DFT results

DFT-r2SCAN predicts that the 121Sb nuclear gamma resonance (NGR) spectrum of AsBaCu2Sb (P4/nmm) has a δ(Sb) relative to InSb of 1.25 mm/s, a Sb quadrupole interaction eQV_zz of -2.29 mm/s, an antimony electric field gradient (V_zz) of 5.23 ×10²¹ V/m² and a η_Q(Sb) of 0.00.
DFT-r2SCAN predicts that the 121Sb nuclear gamma resonance (NGR) spectrum of PdRhSbSnSr (P4/nmm) has a δ(Sb) relative to InSb of 1.38 mm/s, a Sb quadrupole interaction eQV_zz of -0.27 mm/s, an antimony electric field gradient (V_zz) of 0.62 ×10²¹ V/m² and a η_Q(Sb) of 0.00.
r2SCAN+rVV10 gives the 121Sb nuclear gamma resonance (NGR) spectrum of As2La5Sb2 (Cmce) a δ(Sb) relative to InSb of 1.15 mm/s, a Sb quadrupole interaction eQV_zz of 3.30 mm/s, an antimony electric field gradient (V_zz) of -7.53 ×10²¹ V/m² and a η_Q(Sb) of 0.85.
DFT-r2SCAN gives the 121Sb nuclear gamma resonance (NGR) spectrum of BeNaSb (P6_3/mmc) a δ(Sb) relative to InSb of 2.01 mm/s, a Sb quadrupole interaction eQV_zz of -2.32 mm/s, an antimony electric field gradient (V_zz) of 5.28 ×10²¹ V/m² and a η_Q(Sb) of 0.00.
r2SCAN+rVV10 predicts that the 121Sb nuclear gamma resonance (NGR) spectrum of Ba2O2Sb2Se3 (C2/m) has a δ(Sb) relative to InSb of -5.39 mm/s, a Sb quadrupole interaction eQV_zz of 10.45 mm/s, an antimony electric field gradient (V_zz) of -23.8 ×10²¹ V/m² and a η_Q(Sb) of 0.02.
DFT-r2SCAN predicts that the 121Sb Mössbauer spectrum of Pd9BiSb2 (P4/mmm) has a δ(Sb) relative to InSb of 0.66 mm/s and a Sb quadrupole interaction eQV_zz of 0.22 mm/s.
DFT-r2SCAN gives the 121Sb nuclear gamma resonance (NGR) spectrum of Ca2K3O6Sb (C2/m) a δ(Sb) relative to InSb of 7.42 mm/s, a Sb quadrupole interaction eQV_zz of -0.85 mm/s, an antimony electric field gradient (V_zz) of 1.93 ×10²¹ V/m² and a η_Q(Sb) of 0.10.
r2SCAN+rVV10 gives the 121Sb nuclear gamma resonance (NGR) spectrum of La4N2SSb2 (C2/m) a δ(Sb) relative to InSb of 0.29 mm/s, a Sb quadrupole interaction eQV_zz of -20.64 mm/s, an antimony electric field gradient (V_zz) of 47.1 ×10²¹ V/m² and a η_Q(Sb) of 0.06.
r2SCAN+rVV10 predicts that the 121Sb nuclear gamma resonance (NGR) spectrum of Cs3SbSe4 (Pnma) has a δ(Sb) relative to InSb of 1.85 mm/s, a Sb quadrupole interaction eQV_zz of 1.12 mm/s, an antimony electric field gradient (V_zz) of 2.57 ×10²¹ V/m² and a η_Q(Sb) of 0.98.
r2SCAN+rVV10 predicts that the 121Sb Mössbauer spectrum of CsRb2InSb2 (Ibam) has a δ(Sb) relative to InSb of 0.37 mm/s, a Sb quadrupole interaction eQV_zz of 10.95 mm/s, an antimony electric field gradient (V_zz) of -25.0 ×10²¹ V/m² and a η_Q(Sb) of 0.28.
DFT-r2SCAN gives the 121Sb nuclear gamma resonance (NGR) spectrum of CHfSbTi (P-3m1) a δ(Sb) relative to InSb of 0.19 mm/s, a Sb quadrupole interaction eQV_zz of 9.20 mm/s, an antimony electric field gradient (V_zz) of -21.0 ×10²¹ V/m² and a η_Q(Sb) of 0.00.
r2SCAN+rVV10 predicts that the 121Sb nuclear gamma resonance (NGR) spectrum of zincalstibite (AlH12O12SbZn2) has a δ(Sb) relative to InSb of 8.65 mm/s, a Sb quadrupole interaction eQV_zz of 0.18 mm/s, an antimony electric field gradient (V_zz) of -0.41 ×10²¹ V/m² and a η_Q(Sb) of 0.00.
DFT-r2SCAN predicts that the 121Sb nuclear gamma resonance (NGR) spectrum of InO6SbZn2 (R3) has a δ(Sb) relative to InSb of 7.88 mm/s, a Sb quadrupole interaction eQV_zz of -0.24 mm/s, an antimony electric field gradient (V_zz) of 0.56 ×10²¹ V/m² and a η_Q(Sb) of 0.00.
DFT-r2SCAN gives the 121Sb nuclear gamma resonance (NGR) spectrum of Hf4MnSb2 (I4/mcm) a δ(Sb) relative to InSb of 1.32 mm/s, a Sb quadrupole interaction eQV_zz of -4.89 mm/s, an antimony electric field gradient (V_zz) of 11.1 ×10²¹ V/m² and a η_Q(Sb) of 0.23.
r2SCAN+rVV10 gives the 121Sb nuclear gamma resonance (NGR) spectrum of BiPSb2Sr6 (P2_1/c) a δ(Sb) relative to InSb of 1.09 mm/s, a Sb quadrupole interaction eQV_zz of 2.62 mm/s, an antimony electric field gradient (V_zz) of -5.98 ×10²¹ V/m² and a η_Q(Sb) of 0.59.
r2SCAN+rVV10 predicts that the 121Sb Mössbauer spectrum of Ba3Sr3Sb2As4 (P-62m) has a δ(Sb) relative to InSb of 0.51 mm/s, a Sb quadrupole interaction eQV_zz of -19.87 mm/s, an antimony electric field gradient (V_zz) of 45.3 ×10²¹ V/m² and a η_Q(Sb) of 0.00.
r2SCAN+rVV10 predicts that the 121Sb nuclear gamma resonance (NGR) spectrum of Sb2SrTe4 (Cmcm) has a δ(Sb) relative to InSb of -6.50 mm/s, a Sb quadrupole interaction eQV_zz of 1.87 mm/s, an antimony electric field gradient (V_zz) of -4.26 ×10²¹ V/m² and a η_Q(Sb) of 0.08.
DFT-r2SCAN gives the 121Sb nuclear gamma resonance (NGR) spectrum of CaF6Sb (R-3) a δ(Sb) relative to InSb of -2.65 mm/s, a Sb quadrupole interaction eQV_zz of 0.30 mm/s, an antimony electric field gradient (V_zz) of -0.69 ×10²¹ V/m² and a η_Q(Sb) of 0.01.
DFT-r2SCAN predicts that the 121Sb nuclear gamma resonance (NGR) spectrum of Au3Pd12Sb (P4/mmm) has a δ(Sb) relative to InSb of 1.23 mm/s, a Sb quadrupole interaction eQV_zz of 1.64 mm/s, an antimony electric field gradient (V_zz) of -3.74 ×10²¹ V/m² and a η_Q(Sb) of 0.00.
r2SCAN+rVV10 gives the 121Sb nuclear gamma resonance (NGR) spectrum of Au2BaLaSb2 (P6_3/mmc) a δ(Sb) relative to InSb of 1.11 mm/s, a Sb quadrupole interaction eQV_zz of 8.17 mm/s, an antimony electric field gradient (V_zz) of -18.6 ×10²¹ V/m² and a η_Q(Sb) of 0.00.
r2SCAN+rVV10 predicts that the 121Sb Mössbauer spectrum of Sr3SbP (Pnma) has a δ(Sb) relative to InSb of 1.19 mm/s, a Sb quadrupole interaction eQV_zz of 2.20 mm/s, an antimony electric field gradient (V_zz) of -5.02 ×10²¹ V/m² and a η_Q(Sb) of 0.27.
DFT-r2SCAN predicts that the 121Sb nuclear gamma resonance (NGR) spectrum of CoO6SbZr (P4_2nm) has a δ(Sb) relative to InSb of 8.08 mm/s, a Sb quadrupole interaction eQV_zz of -1.90 mm/s, an antimony electric field gradient (V_zz) of 4.33 ×10²¹ V/m² and a η_Q(Sb) of 0.34.
r2SCAN+rVV10 gives the 121Sb nuclear gamma resonance (NGR) spectrum of La6Sb2SeTe3 (C2/m) a δ(Sb) relative to InSb of 1.19 mm/s, a Sb quadrupole interaction eQV_zz of -0.55 mm/s, an antimony electric field gradient (V_zz) of 1.26 ×10²¹ V/m² and a η_Q(Sb) of 0.64.
DFT-r2SCAN predicts that the 121Sb nuclear gamma resonance (NGR) spectrum of Br2F4KSb (P4_2/m) has a δ(Sb) relative to InSb of 7.28 mm/s, a Sb quadrupole interaction eQV_zz of 2.64 mm/s, an antimony electric field gradient (V_zz) of -6.01 ×10²¹ V/m² and a η_Q(Sb) of 0.14.